Simulation summary

Crystal & Space group & Theory & Result \\
\hline
Br$_{5}$CaInMn & C2/c & r2SCAN+U+rVV10 & ΔH$_{f}$ -1.5 eV atom⁻¹ \\
GaS & P-6m2 & r2SCAN+rVV10 & m$_{e}$* (DOS) 2.6 m_0; N$_{c}$ at 300 K 1.1e+20 cm^-3; energy difference between the first and second conduction bands 0.00 eV; hole effective mass 0.53 m_0; m$_{h}$* (DOS) 1.1 m_0; valence-band effective DOS at 300 K 3e+19 cm^-3 \\
Ag$_{7}$F$_{12}$Fe & R$\bar{3}$ & r2SCAN+U & minimum iron–fluorine bond distance d$_{min}$ 1.95 angstrom; minimum silver–fluorine bond distance d$_{min}$ 2.21 angstrom \\
Br$_{6}$Cs$_{2}$FePb & Immm & r2SCAN+U+rVV10 shifted to the HSE06 gap & refractive index at 589 nm for light polarized along a 2.08; index of refraction along b at a wavelength of 589 nm 2.07; index of refraction for c-polarized light (589 nm) 2.07 \\
RbCuMoCl6 & C2 & r2SCAN+U+rVV10 & minimum copper–chlorine bond distance d$_{min}$ 2.32 angstrom; minimum molybdenum–chlorine bond distance d$_{min}$ 2.43 angstrom; minimum rubidium–chlorine bond distance d$_{min}$ 3.22 angstrom \\
hollandite-type Cr$_{4}$O$_{8}$Rb & - & r2SCAN+U & number of electrons in occupied 4p states per Rb atom 5.9; DOS-weighted average of E − E$_{F}$ over occupied Rb 4p states -10.11 eV; number of electrons in occupied 3d states per Cr atom 4.0; DOS-weighted average of E − E$_{F}$ over occupied Cr 3d states -3.35 eV; number of electrons in occupied 2p states per O atom 4.9; DOS-weighted average of E − E$_{F}$ over occupied O 2p states -3.94 eV \\
CuInI3Br & P1 & r2SCAN+rVV10 & EFG V$_{zz}$ (Cu) -0.61 ×10²¹ V/m²; copper electric field gradient (EFG) asymmetry parameter 0.27; Cu NQCC (absolute value) 3.22 MHz; highest ν$_{NQR}$(Cu) 1.63 MHz; EFG V$_{zz}$ (In) 1.14 ×10²¹ V/m²; indium electric field gradient (EFG) asymmetry parameter 0.43 \\
C$_{19}$H$_{18}$N$_{2}$O & Cc & r2SCAN+rVV10 & average net Bader charge per C atom 0.10 e; average net Bader charge per H atom 0.10 e; average net Bader charge per O atom -1.24 e; average net Bader charge per N atom -1.28 e \\
As$_{2}$Cs$_{2}$MgSr & P$\bar{4}$m2 & r2SCAN+rVV10 & m* of holes parallel to the (001) plane 3.0 m_0; effective hole mass along the crystallographic c axis 1.9 m_0 \\
AgPoTl & Pnma & r2SCAN+rVV10 & average net Bader charge per Ag atom 0.03 e; average net Bader charge per Tl atom 0.39 e; average net Bader charge per Po atom -0.41 e \\
AgIn$_{3}$La & I4mm & DFT (r2SCAN) & EFG V$_{zz}$ (La) 6.06 ×10²¹ V/m²; lanthanum electric field gradient (EFG) asymmetry parameter 0.00; La NQCC (absolute value) 30.2 MHz; highest ν$_{NQR}$(La) 6.47 MHz; EFG V$_{zz}$ (Ag) -2.51 ×10²¹ V/m²; silver electric field gradient (EFG) asymmetry parameter 0.00 \\
Ba3Sr2Ca4Mg3Si6O24 & P3 & r2SCAN shifted to the HSE06 gap & refractive index extrapolated to infinite wavelength 1.74; high-frequency dielectric constant 3.04; index of refraction n for 589 nm light 1.76; long-wavelength refractive-index anisotropy 0.031; 589 nm birefringence 0.032; reciprocal dispersive power 61 \\